With r2SCAN meta-GGA, we obtain for a vacant O site near the interface of orthorhombic-phase Hf0.5Zr0.5O2(100) on amorphous SiO2 (site 0.7 Å inside orthorhombic Hf0.5Zr0.5O2, counted from interface 1, coordinated to 1 Hf and 1 Zr) (remark: one site in one model; the same calculation in HSE06 missed its lab check) a transition level above valence band of orthorhombic Hf0.5Zr0.5O2 (+2/+1) of 3.58 eV and a transition level above valence band of orthorhombic Hf0.5Zr0.5O2 (+1/0) of 4.11 eV.